Calculated properties

crystal	space group	case	theory	remark	highest zone-center phonon [cm-1]	expt.
cubic SrF2	Fm-3m	-	DFT-PBE	without LO-TO splitting	272	highest zone-centre phonon = 383 cm⁻¹ (fluorite, 300 K)
ordered Sn<sub>0.125</sub>Si<sub>0.875</sub>	P-43m	biaxially strained by +0.5% in the (001) plane	GFN1-xTB (tight binding)	without LO-TO splitting	437	-
NiPd	Pm-3m	-	PET-OMat-S (machine-learned potential)	without LO-TO splitting	209	-
PdNi<sub>7</sub>	Pmmm	-	MEAM (force field)	without LO-TO splitting	307	-